Relaxed structures from a DFT study of an extra F atom in amorphous Ru72B28

They can include metastable forms, forms that only their symmetry keeps from distorting, and reference structures, such as a clean host or a free molecule. Many lattices were held, and may come from another functional. Learned potentials proposed many of the starting structures, and made any amorphous part.

A cell of the glass with one added F atom (30 B, 1 F and 78 Ru atoms), relaxed in r2SCAN:
109
Lattice="10.6971 -0.0235 -0.1203 -0.0223 11.1491 0.125 -0.1191 0.1238 10.6524" pbc="T T T"
B 1.876 1.847 0.169
B 2.321 7.881 0.188
Ru 0.633 9.228 0.221
Ru 8.064 3.825 0.538
Ru 7.468 1.409 0.847
B 7.776 9.15 0.775
B 2.77 0.419 0.93
B 4.459 5.863 0.862
Ru 6.305 7.638 0.929
Ru 1.243 3.636 1.083
Ru 10.152 5.297 1.097
B 7.763 5.977 1.104
B 5.064 9.344 1.31
Ru 5.633 3.112 1.361
Ru 9.21 7.726 1.362
Ru 9.301 10.671 1.365
Ru 4.993 0.361 1.539
Ru 0.829 0.981 1.828
Ru 3.755 7.647 1.76
Ru 3.257 2.371 1.855
Ru 1.194 7.121 1.967
Ru 9.765 3.027 2.261
Ru 3.095 5.043 2.345
B 0.217 8.971 2.304
Ru 2.16 9.973 2.409
Ru 5.822 5.436 2.534
Ru 6.903 9.899 2.471
B 6.122 1.665 2.915
Ru 8.522 5.594 3.071
Ru 8.288 0.89 3.376
F 8.503 8.642 3.4
Ru 7.327 3.43 3.475
Ru 4.482 9.439 3.466
B 10.442 1.252 3.572
Ru 0.446 4.95 3.627
Ru 6.64 7.544 3.69
Ru 10.513 10.301 3.725
Ru 1.522 2.533 3.832
Ru 4.713 3.309 3.83
B 2.131 6.333 3.757
B 5.811 11.162 3.77
Ru 3.623 0.736 3.933
Ru 10.333 7.436 4.041
Ru 4.285 6.837 4.291
Ru 2.16 8.337 4.363
B 1.803 10.709 4.513
Ru 9.694 2.835 4.75
Ru 2.787 4.6 4.995
Ru 7.652 9.916 4.959
Ru 6.124 1.56 5.118
Ru 6.184 5.311 5.098
B 7.88 6.649 5.114
B 3.033 2.441 5.355
B 4.126 8.755 5.425
Ru 9.517 5.415 5.513
B 9.638 10.253 5.661
Ru 0.524 0.835 5.766
Ru 1.101 6.374 5.934
Ru 5.387 10.352 5.891
B 4.137 1.113 5.967
Ru 7.642 3.457 6.102
B 4.265 5.542 6.078
Ru 8.461 0.862 6.197
Ru 8.868 8.142 6.249
Ru 0.603 8.968 6.172
Ru 0.997 3.395 6.412
Ru 5.979 7.776 6.359
Ru 2.794 10.36 6.407
Ru 4.778 3.331 6.673
B 9.646 3.647 6.835
Ru 3.371 7.443 6.91
Ru 2.68 1.642 7.411
Ru 7.778 5.888 7.365
B 6.938 2.105 7.498
Ru 7.261 9.827 7.579
Ru 2.641 4.977 7.707
Ru 5.264 0.802 7.839
B 6.582 4.138 7.814
Ru 9.977 10.401 7.768
Ru 10.232 1.749 7.901
Ru 5.216 5.778 7.92
Ru 10.535 5.199 8.014
B 1.682 6.812 8.129
B 8.353 7.856 8.177
Ru 4.674 9.363 8.195
Ru 10.501 7.772 8.402
B 3.739 3.236 8.548
Ru 2.032 9.01 8.548
B 3.111 10.942 8.638
Ru 8.511 3.558 8.681
Ru 7.967 0.881 8.953
Ru 6.473 7.68 9.017
Ru 1.376 3.266 9.157
Ru 1.206 0.449 9.447
Ru 5.905 2.968 9.407
Ru 8.644 6.244 9.75
Ru 3.908 7.285 9.7
Ru 8.715 9.313 9.74
Ru 3.7 1.518 9.929
B 10.179 4.258 9.971
B 9.852 11.085 9.951
B 5.778 1.02 10.172
Ru 1.448 6.028 10.151
Ru 6.148 10.157 10.211
Ru 3.603 4.26 10.426
Ru 6.006 5.449 10.392
Ru 9.828 2.007 10.493
B 10.416 7.305 10.508
Ru 3.273 9.905 10.655

A cell of the glass after its guest was taken out (30 B and 78 Ru atoms), relaxed in r2SCAN:
108
Lattice="10.6971 -0.0235 -0.1203 -0.0223 11.1491 0.125 -0.1191 0.1238 10.6524" pbc="T T T"
B 1.864 1.844 0.179
B 2.294 7.898 0.204
Ru 0.705 9.32 0.223
Ru 8.057 3.832 0.52
B 7.731 9.111 0.726
Ru 7.46 1.412 0.823
B 2.765 0.402 0.943
B 4.453 5.881 0.87
Ru 6.234 7.627 0.932
Ru 1.214 3.641 1.093
Ru 10.115 5.357 1.134
B 7.711 5.929 1.171
Ru 5.611 3.109 1.349
B 5.052 9.343 1.312
Ru 9.251 10.616 1.364
Ru 5.004 0.352 1.527
Ru 8.953 7.738 1.682
Ru 0.781 0.962 1.82
Ru 3.241 2.353 1.835
Ru 3.712 7.659 1.77
Ru 1.107 7.186 1.97
Ru 9.749 3.049 2.258
Ru 3.095 5.032 2.329
B 0.099 8.992 2.274
Ru 2.121 9.967 2.437
Ru 5.861 5.414 2.509
Ru 6.967 9.822 2.464
B 6.029 1.671 2.944
Ru 8.52 5.559 3.169
Ru 8.258 0.868 3.348
B 10.438 1.253 3.55
Ru 7.317 3.373 3.469
Ru 4.5 9.454 3.453
Ru 0.469 4.999 3.629
B 2.174 6.345 3.714
Ru 6.869 7.586 3.663
Ru 10.404 10.284 3.705
Ru 1.521 2.56 3.825
Ru 4.697 3.321 3.831
B 5.886 11.137 3.769
Ru 3.625 0.726 3.913
Ru 10.257 7.518 4.035
Ru 4.37 6.845 4.252
Ru 2.199 8.31 4.356
B 1.766 10.639 4.532
Ru 9.691 2.812 4.745
Ru 7.72 9.83 4.868
Ru 2.765 4.645 5.005
Ru 6.128 1.571 5.14
Ru 6.233 5.315 5.099
B 7.979 6.578 5.139
B 3.055 2.473 5.331
B 4.179 8.751 5.406
Ru 9.615 5.368 5.546
Ru 0.526 0.815 5.721
B 9.614 10.252 5.67
B 4.13 1.106 5.941
Ru 5.458 10.345 5.868
B 4.294 5.549 6.041
Ru 1.089 6.467 6.001
Ru 7.668 3.454 6.107
Ru 0.625 9.043 6.14
Ru 8.469 0.836 6.194
Ru 8.903 8.12 6.226
Ru 6.032 7.758 6.306
Ru 1.001 3.398 6.406
Ru 2.854 10.377 6.388
Ru 4.788 3.35 6.661
B 9.664 3.626 6.857
Ru 3.411 7.441 6.87
Ru 2.688 1.656 7.393
Ru 7.8 5.899 7.359
B 6.921 2.13 7.498
Ru 7.287 9.822 7.594
Ru 2.641 4.992 7.713
Ru 5.264 0.796 7.814
B 6.604 4.141 7.814
Ru 9.936 10.393 7.811
Ru 10.234 1.742 7.888
Ru 5.25 5.781 7.88
Ru 10.539 5.179 8.064
B 1.781 6.834 8.225
B 8.329 7.883 8.159
Ru 4.672 9.348 8.178
Ru 10.537 7.737 8.357
B 3.73 3.244 8.533
Ru 2.039 9.048 8.508
B 3.139 10.961 8.623
Ru 8.518 3.545 8.697
Ru 7.984 0.877 8.915
Ru 6.455 7.673 9.051
Ru 1.375 3.258 9.16
Ru 1.206 0.476 9.418
Ru 5.882 2.978 9.388
Ru 3.829 7.248 9.643
Ru 8.633 6.294 9.789
Ru 8.818 9.135 9.802
Ru 3.686 1.531 9.917
B 10.163 4.279 10.026
B 9.845 11.034 9.961
B 5.767 1.026 10.162
Ru 1.401 6.02 10.217
Ru 6.167 10.159 10.182
Ru 3.59 4.28 10.414
Ru 5.986 5.449 10.385
Ru 9.825 1.976 10.477
B 10.316 7.458 10.558
Ru 3.287 9.922 10.645

A cell of the glass with one added F atom (30 B, 1 F and 78 Ru atoms), relaxed in r2SCAN:
109
Lattice="10.6971 -0.0235 -0.1203 -0.0223 11.1491 0.125 -0.1191 0.1238 10.6524" pbc="T T T"
B 2.3 7.953 0.182
B 1.696 1.88 0.265
Ru 8.118 3.867 0.545
B 7.706 9.062 0.488
Ru 0.815 9.488 0.479
B 2.579 0.441 0.735
Ru 7.508 1.486 0.8
Ru 1.345 3.841 0.952
B 4.504 5.944 0.962
Ru 6.19 7.662 1.012
Ru 10.171 5.359 1.121
B 7.731 6.009 1.201
Ru 5.641 3.157 1.339
Ru 9.201 10.7 1.263
B 5.02 9.403 1.35
Ru 5.033 0.401 1.49
Ru 8.906 7.753 1.666
Ru 3.232 2.367 1.795
Ru 0.698 0.745 1.876
Ru 1.144 7.149 1.911
Ru 3.695 7.755 1.875
Ru 9.887 3.05 2.239
Ru 3.159 5.05 2.371
Ru 7.054 9.828 2.366
Ru 2.657 10.233 2.39
Ru 5.884 5.455 2.582
B 0.766 9.078 2.598
B 6.002 1.706 2.944
Ru 8.631 5.472 3.115
Ru 8.286 0.962 3.238
Ru 7.387 3.398 3.452
B 10.524 1.203 3.585
Ru 0.546 4.918 3.637
B 8.661 8.803 3.573
Ru 4.706 9.434 3.569
B 2.187 6.354 3.742
Ru 6.867 7.557 3.736
Ru 10.283 10.211 3.748
B 6.036 11.146 3.724
Ru 1.565 2.58 3.79
Ru 4.798 3.366 3.825
Ru 3.951 0.88 3.896
Ru 10.347 7.482 3.982
Ru 2.1 8.346 4.201
Ru 4.322 6.912 4.357
Ru 9.753 2.814 4.718
F 2.224 11.053 4.792
Ru 7.652 10.127 4.911
Ru 2.867 4.601 4.997
Ru 6.296 1.557 5.146
B 7.913 6.356 5.127
Ru 6.118 5.307 5.166
B 3.138 2.437 5.31
Ru 9.64 5.393 5.543
B 4.002 8.805 5.48
Ru 0.484 0.785 5.755
B 9.64 10.273 5.775
Ru 1.188 6.438 5.922
Ru 8.695 8.105 5.95
B 4.321 1.232 5.975
Ru 5.309 10.382 5.967
Ru 7.703 3.499 6.098
B 4.253 5.624 6.177
Ru 0.577 8.94 6.198
Ru 8.534 0.918 6.259
Ru 1.091 3.372 6.381
Ru 5.994 7.791 6.404
Ru 4.841 3.342 6.683
Ru 2.731 10.168 6.658
B 9.686 3.577 6.807
Ru 3.436 7.449 7.009
Ru 2.76 1.596 7.349
Ru 7.841 5.99 7.402
B 6.982 2.182 7.542
Ru 7.213 9.909 7.59
Ru 2.678 4.979 7.697
B 6.658 4.201 7.778
Ru 10.284 1.775 7.903
Ru 9.992 10.399 7.853
Ru 5.345 0.812 7.95
Ru 5.28 5.798 8.011
Ru 10.349 7.447 7.992
B 8.337 8.104 8.03
Ru -0.051 5.029 8.124
B 1.709 6.8 8.085
Ru 4.727 9.375 8.229
B 3.753 3.243 8.531
B 3.206 10.929 8.624
Ru 8.534 3.553 8.709
Ru 1.764 8.879 8.666
Ru 8.06 0.9 8.947
Ru 1.502 3.188 9.144
Ru 6.564 7.737 9.109
Ru 1.278 0.474 9.385
Ru 5.883 3.087 9.371
Ru 8.688 6.241 9.826
Ru 3.98 7.258 9.843
Ru 9.072 8.992 9.818
Ru 3.679 1.594 9.923
B 10.204 4.286 9.989
B 9.941 11.002 9.966
Ru 1.381 6.186 10.107
B 5.788 1.148 10.203
Ru 6.075 10.231 10.228
Ru 3.62 4.386 10.414
Ru 9.949 1.998 10.468
Ru 6.059 5.497 10.467
B 10.402 7.517 10.532
Ru 3.324 9.924 10.576

A cell of the glass with one added F atom (30 B, 1 F and 78 Ru atoms), relaxed in r2SCAN:
109
Lattice="10.8599 0.0124 0.0647 0.0137 10.7329 0.0556 0.0645 0.054 10.8724" pbc="T T T"
B 3.456 0.651 0.139
Ru 2.869 6.662 0.127
Ru 10.759 10.283 0.232
B 1.915 10.437 0.265
Ru 6.526 2.748 0.411
Ru 4.922 4.993 0.429
Ru 10.353 2.533 0.516
Ru 0.313 7.76 0.695
Ru 3.71 2.64 0.803
B 1.534 3.21 0.787
Ru 8.545 4.373 0.977
Ru 0.36 4.973 1.002
Ru 6.929 6.575 1.271
B 8.466 2.212 1.56
B 3.483 8.102 1.695
Ru 5.718 8.892 1.689
B 6.451 4.525 1.788
B 3.252 5.2 1.82
Ru 9.018 8.976 1.774
Ru 6.955 0.516 2.011
Ru 1.463 1.412 1.967
Ru 4.092 0.314 2.219
B 5.43 2.069 2.16
Ru 1.922 9.4 2.206
Ru 9.696 0.615 2.279
Ru 9.381 6.488 2.409
Ru 1.857 6.702 2.563
Ru 4.598 6.667 2.694
B 0.143 8.246 2.779
Ru 2.009 3.917 2.851
Ru 4.671 3.947 2.992
B 7.487 5.383 2.972
Ru 10.217 3.251 3.109
B 0.211 5.301 3.128
B 3.209 2.131 3.163
Ru 7.385 3.095 3.163
B 3.919 8.88 3.286
Ru 7.103 7.511 3.742
B 0.302 1.305 3.791
B 9.19 8.051 3.949
B 7.189 1.079 4.067
Ru 5.728 9.922 4.087
Ru 8.258 9.937 4.083
Ru 2.258 0.327 4.255
Ru 5.096 1.639 4.349
Ru 10.85 9.786 4.288
Ru 10.878 7.019 4.608
Ru 2.308 8.327 4.639
Ru 8.694 5.303 4.693
Ru 5.966 5.441 4.677
Ru 3.229 5.534 4.734
B 8.874 3.319 4.753
Ru 9.258 1.353 5.004
Ru 0.681 4.473 5.083
Ru 4.801 7.742 5.068
Ru 2.807 2.921 5.166
F 6.292 3.246 5.495
B 1.693 6.55 5.837
Ru 7.001 0.618 6.069
Ru 0.595 1.649 6.081
Ru 8.725 7.394 6.233
Ru 4.23 10.283 6.183
B 4.179 1.74 6.28
B 10.257 5.731 6.345
Ru 6.766 8.899 6.321
B 2.569 0.886 6.382
B 4.602 6.075 6.444
Ru 1.424 9.804 6.468
Ru 9.643 9.782 6.614
Ru 4.599 4.028 6.727
B 1.043 3.467 6.849
Ru 9.495 3.661 6.788
Ru 6.816 5.674 7.09
B 5.473 7.419 7.228
Ru 3.116 7.892 7.168
Ru 0.286 7.444 7.261
Ru 2.202 5.206 7.398
Ru 6.979 3.056 7.538
Ru 9.043 1.324 7.653
Ru 2.775 2.5 7.862
Ru 5.258 1.082 8.005
Ru 9.237 5.808 8.221
Ru 0.277 0.081 8.442
Ru 5.162 9.224 8.415
Ru 2.931 10.6 8.494
Ru 7.48 7.633 8.638
Ru 7.52 10.213 8.553
Ru 4.48 5.813 8.672
Ru 0.381 3.577 8.793
B 2.505 6.725 8.841
B 6.984 1.738 9.221
Ru 9.708 8.859 9.174
Ru 8.708 3.305 9.345
Ru 5.042 3.399 9.307
B 3.619 8.011 9.299
Ru 1.468 8.659 9.415
B 10.268 1.645 9.542
Ru 0.657 6.116 9.53
B 3.881 1.636 9.585
Ru 7.029 5.261 9.765
Ru 2.58 4.276 9.977
Ru 1.715 1.643 10.1
B 9.91 4.822 10.185
Ru 5.523 7.474 10.368
Ru 5.756 0.285 10.528
Ru 8.442 0.872 10.579
Ru 9.094 6.846 10.651
Ru 7.56 9.043 10.762
Ru 3.711 9.372 10.91

A cell of the glass with one added F atom (30 B, 1 F and 78 Ru atoms), relaxed in r2SCAN:
109
Lattice="10.8599 0.0124 0.0647 0.0137 10.7329 0.0556 0.0645 0.054 10.8724" pbc="T T T"
B 3.425 0.735 0.121
Ru 2.865 6.687 0.117
Ru 6.605 2.941 0.17
Ru 10.757 10.372 0.192
B 1.904 10.533 0.337
Ru 4.928 4.991 0.454
Ru 10.313 2.541 0.576
Ru 0.333 7.782 0.634
Ru 3.572 2.761 0.774
B 1.496 3.236 0.772
Ru 0.301 4.997 0.957
Ru 8.521 4.369 1.093
Ru 6.904 6.583 1.325
F 5.604 1.475 1.544
B 8.409 2.19 1.566
B 3.144 5.109 1.724
B 3.332 8.089 1.709
Ru 5.411 8.802 1.738
B 6.387 4.433 1.851
Ru 9.32 9.13 1.908
Ru 7.28 0.275 2.013
Ru 1.495 1.418 1.995
Ru 1.818 9.422 2.209
Ru 3.943 0.295 2.293
Ru 9.82 0.79 2.448
B 7.363 8.851 2.355
Ru 9.383 6.49 2.485
Ru 1.76 6.693 2.526
Ru 4.453 6.518 2.649
Ru 1.866 3.927 2.861
B 0.143 8.175 2.861
Ru 4.537 3.874 2.988
B 7.501 5.409 2.999
Ru 9.943 3.458 3.139
B 3.227 2.155 3.185
B 0.176 5.293 3.161
B 3.814 9.044 3.262
Ru 7.252 3.137 3.431
B 0.336 1.507 3.827
Ru 7.229 7.497 3.928
B 6.935 1.035 3.976
B 9.31 8.144 4.034
Ru 5.73 9.943 4.067
Ru 8.325 9.989 4.241
Ru 2.264 0.368 4.339
Ru 10.895 9.784 4.356
Ru 5.91 5.298 4.564
Ru 0.044 6.975 4.632
Ru 2.347 8.352 4.649
Ru 4.89 1.605 4.717
Ru 3.165 5.508 4.71
Ru 8.62 5.258 4.809
Ru 9.185 1.611 4.94
Ru 4.804 7.641 5.044
Ru 0.546 4.434 5.103
Ru 2.634 2.935 5.171
B 6.154 3.209 5.319
B 7.956 3.27 5.448
B 1.736 6.62 5.868
Ru 0.532 1.528 6.033
Ru 7.062 0.713 6.064
Ru 4.156 10.024 6.132
Ru 8.737 7.434 6.248
B 3.155 1.114 6.287
Ru 6.734 8.941 6.32
B 10.237 5.753 6.411
B 4.57 5.988 6.417
Ru 1.468 9.815 6.53
Ru 4.59 3.88 6.593
Ru 9.625 9.851 6.655
Ru 9.499 3.711 6.83
B 0.969 3.377 6.855
Ru 6.774 5.8 7.005
Ru 3.152 7.811 7.146
B 5.389 7.447 7.213
Ru 0.264 7.514 7.268
Ru 6.965 3.172 7.419
Ru 2.089 5.194 7.389
Ru 5.114 1.236 7.681
Ru 9.036 1.38 7.687
Ru 2.692 2.541 7.841
Ru 9.202 5.852 8.263
Ru 0.269 0.12 8.432
Ru 5.13 9.312 8.384
Ru 7.512 10.195 8.525
Ru 2.915 10.694 8.46
Ru 4.46 5.823 8.609
Ru 7.458 7.686 8.635
Ru 0.331 3.636 8.828
B 2.49 6.719 8.851
B 7.003 1.709 8.977
Ru 4.958 3.405 9.208
Ru 9.683 8.901 9.204
B 3.626 8.027 9.294
Ru 8.653 3.363 9.378
Ru 1.473 8.707 9.375
B 3.876 1.656 9.545
Ru 0.608 6.169 9.51
B 10.239 1.673 9.582
Ru 6.928 5.277 9.689
Ru 2.53 4.348 9.941
Ru 1.678 1.69 10.079
Ru 5.759 0.402 10.179
B 9.81 4.902 10.218
Ru 5.506 7.486 10.343
Ru 8.363 0.939 10.508
Ru 9.051 6.903 10.706
Ru 7.53 9.126 10.854
Ru 3.676 9.453 10.877

A cell of the glass with one added F atom (30 B, 1 F and 78 Ru atoms), relaxed in r2SCAN:
109
Lattice="11.254 -0.0861 0.1112 -0.0839 10.5414 -0.0226 0.1088 -0.0216 10.7288" pbc="T T T"
Ru 6.851 3.291 0.137
B 4.941 4.234 0.066
B 5.762 7.233 0.07
Ru 7.898 7.394 0.083
Ru 6.043 9.368 0.199
Ru 2.915 3.573 0.284
Ru 10.662 6.738 0.273
B 7.155 0.747 0.414
Ru 4.955 1.274 0.484
B 0.062 2.067 0.622
Ru 2.174 0.925 0.944
B 2.585 7.696 0.936
Ru 0.85 9.097 1.149
B 8.021 4.972 1.174
Ru 1.627 5.782 1.345
F 9.006 2.248 1.466
B 7.9 10.235 1.516
Ru 6.088 5.774 1.585
Ru 9.453 8.79 1.674
Ru 4.546 7.827 1.788
Ru 10.042 4.745 1.946
Ru 4.96 3.49 2.093
Ru 0.907 3.228 2.212
Ru 10.989 0.606 2.288
Ru 7.027 1.55 2.327
B 2.855 4.174 2.351
B 10.646 6.71 2.368
Ru 3.998 10.162 2.457
Ru 8.409 6.626 2.62
Ru 6.922 8.679 2.655
B 5.058 1.427 2.79
Ru 7.563 4.018 3.101
Ru 2.234 7.816 3.071
Ru 3.049 2.01 3.155
Ru 3.891 5.76 3.287
Ru 1.627 10.309 3.298
Ru 9.728 2.651 3.538
Ru 11.086 8.412 3.644
Ru 8.745 10.462 3.59
Ru 0.554 5.906 3.801
B 5.623 4.615 3.865
B 0.087 3.84 4.149
Ru 5.999 0.045 4.31
Ru 6.412 6.579 4.254
Ru 4.326 8.275 4.374
Ru 2.33 3.981 4.531
Ru 0.762 1.786 4.551
Ru 5.208 2.669 4.649
Ru 9.488 5.153 4.647
Ru 8.784 7.997 4.82
B 6.646 8.661 4.849
Ru 7.664 1.898 4.913
Ru 3.555 0.356 4.99
B 9.852 1.17 5.081
Ru 2.42 6.54 5.418
Ru 1.746 8.959 5.475
Ru 10.591 9.886 5.646
B 7.978 6.274 5.66
Ru 7.125 4.317 5.79
Ru 4.535 5.065 5.83
Ru 7.813 10.118 6.095
Ru 0.419 4.657 6.205
Ru 11.033 7.096 6.21
Ru 9.598 2.918 6.351
B 11.006 1.333 6.509
B 4.264 7.35 6.513
Ru 3.454 2.563 6.635
B 2.578 4.663 6.627
Ru 5.369 9.192 6.586
Ru 1.669 0.617 6.779
Ru 5.909 1.288 6.804
B 5.415 3.309 6.799
B 8.39 7.548 6.945
B 3.893 0.406 7.143
B 8.015 1.622 7.093
Ru 6.351 6.721 7.051
B 9.434 9.026 7.224
Ru 9.162 5.44 7.288
B 1.448 7.456 7.422
B 5.839 4.721 7.649
Ru 2.966 9.115 7.926
Ru 0.369 9.217 7.936
Ru 9.597 0.538 8.012
Ru 3.083 6.331 7.981
Ru 0.258 2.385 8.224
Ru 7.676 3.466 8.255
Ru 7.332 8.9 8.434
Ru 2.263 3.808 8.498
B 10.013 3.751 8.492
Ru 0.325 5.801 8.477
B 7.832 6.68 8.66
Ru 9.716 7.558 8.754
Ru 4.973 2.998 8.947
Ru 5.022 10.445 8.884
Ru 2.868 1.202 8.98
Ru 4.985 7.903 8.951
Ru 7.298 1.138 9.159
Ru 6.361 5.448 9.509
Ru 1.696 7.619 9.816
B 2.006 5.439 9.894
Ru 0.212 0.363 10.017
Ru 9.056 4.918 10.019
Ru 9.657 2.129 10.083
B 1.494 2.267 10.15
Ru 8.834 9.936 10.246
B 10.872 8.745 10.28
Ru 0.316 4.038 10.466
Ru 3.963 6.12 10.619
Ru 3.523 9.49 10.712

A cell of the glass after its guest was taken out (30 B and 78 Ru atoms), relaxed in r2SCAN:
108
Lattice="11.254 -0.0861 0.1112 -0.0839 10.5414 -0.0226 0.1088 -0.0216 10.7288" pbc="T T T"
B 4.961 4.251 0.076
B 5.779 7.327 0.098
Ru 6.961 3.254 0.197
Ru 2.927 3.532 0.234
Ru 10.648 6.694 0.271
Ru 6.102 9.502 0.27
B 7.613 0.993 0.401
Ru 4.722 1.289 0.451
Ru 2.155 0.876 0.959
B 2.605 7.662 0.961
B 8.011 5.031 1.11
B 10.393 2.417 1.207
Ru 0.855 9.058 1.171
Ru 1.636 5.763 1.346
Ru 6.065 5.754 1.534
B 7.995 10.273 1.518
Ru 9.484 8.743 1.665
Ru 4.567 7.831 1.806
Ru 9.991 4.656 1.887
Ru 10.908 0.553 2.127
Ru 4.984 3.459 2.078
Ru 0.92 3.17 2.152
Ru 7.03 1.513 2.302
B 2.881 4.153 2.315
B 10.631 6.693 2.368
Ru 3.979 10.158 2.483
Ru 8.418 6.601 2.591
Ru 6.956 8.712 2.656
B 5.061 1.393 2.794
Ru 7.581 3.948 3
Ru 3.043 2.002 3.141
Ru 2.242 7.82 3.091
Ru 3.919 5.737 3.269
Ru 1.57 10.342 3.303
Ru 9.723 2.54 3.369
Ru 8.804 10.441 3.584
Ru 11.087 8.393 3.665
Ru 0.545 5.883 3.775
B 5.655 4.587 3.854
B 0.061 3.789 4.086
Ru 6.42 6.572 4.202
Ru 5.991 0.02 4.354
Ru 4.327 8.267 4.399
Ru 2.344 3.992 4.506
Ru 0.774 1.83 4.613
Ru 5.215 2.649 4.639
Ru 9.488 5.045 4.574
Ru 8.794 7.98 4.817
Ru 7.709 1.882 4.886
B 6.653 8.628 4.862
Ru 3.53 0.373 5.019
B 9.872 1.2 5.09
Ru 2.416 6.534 5.41
Ru 1.747 8.962 5.485
B 8.004 6.233 5.607
Ru 7.138 4.295 5.74
Ru 10.609 9.898 5.658
Ru 4.537 5.053 5.814
Ru 7.819 10.103 6.085
Ru 0.421 4.628 6.167
Ru 11.031 7.098 6.206
Ru 9.587 2.907 6.454
B 4.284 7.34 6.496
B 10.999 1.337 6.552
Ru 3.461 2.581 6.628
B 2.572 4.681 6.625
Ru 5.369 9.207 6.595
Ru 1.684 0.61 6.842
Ru 5.912 1.28 6.787
B 5.424 3.311 6.787
B 8.403 7.527 6.928
Ru 6.369 6.721 7.017
B 8.018 1.576 7.095
B 3.871 0.452 7.207
B 9.46 9.002 7.199
Ru 9.164 5.424 7.264
B 1.489 7.486 7.36
B 5.829 4.742 7.637
Ru 9.601 0.492 8.038
Ru 3.113 6.363 7.978
Ru 2.972 9.111 7.972
Ru 0.38 9.222 7.998
Ru 7.61 3.442 8.226
Ru 0.293 2.303 8.313
Ru 0.336 5.839 8.434
Ru 7.361 8.905 8.42
Ru 2.24 3.827 8.48
B 10.244 3.86 8.469
B 7.835 6.669 8.628
Ru 9.717 7.551 8.753
Ru 5.012 10.461 8.901
Ru 5.005 3.015 8.957
Ru 5.028 7.919 8.977
Ru 7.275 1.094 9.129
Ru 2.903 1.296 9.089
Ru 6.367 5.449 9.508
Ru 1.71 7.608 9.832
Ru 9.041 4.919 9.94
B 2.003 5.443 9.881
Ru 0.166 0.412 10.095
Ru 9.504 2.197 10.08
Ru 8.87 9.905 10.249
B 1.355 2.243 10.344
B 10.917 8.737 10.272
Ru 0.29 4.046 10.422
Ru 3.971 6.122 10.614
Ru 3.561 9.45 10.732
Ru 8.018 7.39 10.787

A cell of the glass after its guest was taken out (30 B and 78 Ru atoms), relaxed in r2SCAN:
108
Lattice="11.254 -0.0861 0.1112 -0.0839 10.5414 -0.0226 0.1088 -0.0216 10.7288" pbc="T T T"
B 5.72 7.291 0.099
Ru 7.857 7.317 0.136
Ru 6.953 3.363 0.201
Ru 2.883 3.509 0.244
Ru 10.713 6.704 0.191
Ru 6.047 9.463 0.274
Ru 4.906 1.354 0.417
Ru 2.162 0.863 0.92
B 2.56 7.668 0.937
B 10.466 2.237 1.002
B 8.068 5.208 1.064
Ru 0.832 8.998 1.155
B 8.686 2.602 1.275
Ru 1.601 5.699 1.411
B 7.917 10 1.438
Ru 6.119 5.893 1.687
Ru 4.452 7.85 1.775
Ru 9.472 8.621 1.76
Ru 7.125 1.263 1.93
Ru 10.054 4.733 1.889
Ru 0.894 3.065 2.083
Ru 4.961 3.549 2.055
Ru 11.002 0.444 2.202
B 2.857 4.133 2.319
B 10.834 6.771 2.264
Ru 4.131 10.258 2.397
B 5.2 1.545 2.737
Ru 6.84 8.613 2.732
Ru 7.591 3.95 2.843
Ru 8.459 6.518 2.794
Ru 3.064 2.011 3.098
Ru 2.179 7.755 3.098
Ru 9.689 2.413 3.159
Ru 1.708 10.28 3.238
Ru 3.87 5.761 3.284
Ru 8.773 10.407 3.542
Ru 11.077 8.453 3.706
B 5.672 4.629 3.824
B 0.073 3.742 3.949
Ru 0.356 5.927 3.876
Ru 6.074 0.155 4.303
Ru 6.374 6.591 4.335
Ru 4.32 8.287 4.328
Ru 0.667 1.725 4.498
Ru 2.208 3.995 4.455
Ru 5.177 2.681 4.596
Ru 9.462 4.637 4.609
Ru 7.733 2.022 4.741
Ru 8.741 8.029 4.928
B 6.668 8.732 4.893
Ru 3.574 0.372 4.959
B 9.766 1.216 5.095
Ru 2.368 6.494 5.406
Ru 1.755 8.958 5.451
B 8.07 6.145 5.559
Ru 10.596 9.902 5.698
Ru 7.075 4.285 5.764
Ru 4.5 5.057 5.802
Ru 7.85 10.278 6.039
Ru 0.285 4.478 6.218
Ru 10.973 7.131 6.29
B 10.944 1.361 6.526
B 4.239 7.403 6.455
Ru 3.412 2.578 6.564
B 2.497 4.653 6.581
Ru 5.374 9.236 6.552
Ru 1.659 0.61 6.727
Ru 5.938 1.357 6.726
Ru 9.37 2.741 6.7
B 5.377 3.338 6.795
B 8.396 7.356 6.955
B 3.933 0.473 7.143
Ru 6.324 6.725 7.059
B 9.326 8.907 7.056
Ru 9.153 5.28 7.223
B 1.556 7.502 7.304
B 7.793 1.246 7.716
B 5.697 4.779 7.667
Ru 3.151 6.353 7.948
Ru 0.427 9.193 7.934
Ru 3.008 9.156 7.917
Ru 9.624 0.371 8.136
Ru 0.314 2.238 8.298
Ru 7.406 3.28 8.297
Ru 0.394 5.876 8.402
Ru 7.394 8.929 8.369
Ru 2.24 3.837 8.472
B 10.436 3.923 8.494
B 7.809 6.669 8.652
Ru 9.689 7.566 8.762
Ru 5.206 -0.004 8.893
Ru 4.831 2.995 8.911
Ru 2.826 1.227 8.97
Ru 5.039 7.962 8.955
Ru 6.31 5.447 9.533
Ru 1.768 7.641 9.789
Ru 7.326 1.005 9.883
Ru 9.464 2.39 9.899
Ru 9.057 5.029 9.895
B 1.976 5.459 9.921
B 11.069 8.72 10.128
Ru 11.305 0.331 10.259
B 1.372 2.198 10.295
Ru 8.928 9.661 10.296
Ru 0.327 4.034 10.389
Ru 3.952 6.099 10.615
B 4.997 4.195 10.738
Ru 3.553 9.527 10.656
